Simulation summary

We ran r2SCAN on ordered CdS0.5Se0.5 in P-4m2 (P-4m2-ordered, unlike-pair fraction 33%) and found that its energy relative to the I212121 ordering is 0.587 meV atom⁻¹.